First-principles data

Within HSE12, monoclinic ZnC$_{4}$H$_{4}$O$_{4}$ (C2) is found to have a calculated band gap of 7.46 eV. orthorhombic Cs$_{4}$Ag$_{2}$CuAuTe$_{4}$ (Imm2) was studied in rev-vdW-DF2, where its calculated band gap equals 0.00 eV. Within r²SCAN, LiZrRuAs (F-43m) (on the lattice of LiZrRuSb) is found to have a calculated band gap of 0.19 eV. orthorhombic Li$_{2}$SrSnTe$_{2}$Se$_{2}$ (Fmm2) was studied in HSE06, where its calculated band gap equals 1.74 eV. Within HSE06, B<sub>4</sub>TiY (Pmmm, no. 47) is found to have a calculated band gap of 0.00 eV. Within HSE06, KIO3 (R3c) is found to have a calculated band gap of 4.08 eV. Experiment gives KIO3 (P1) an optical gap of 4.02 eV (single crystal, 298 K, optical absorption edge). Ge5Si3 (Pm) was studied in HSE06, where its calculated band gap equals 0.80 eV. Within GW (G₀W₀@r2SCAN), tetragonal K$_{4}$SeTe (P4/mmm) is found to have a calculated band gap of 3.77 eV.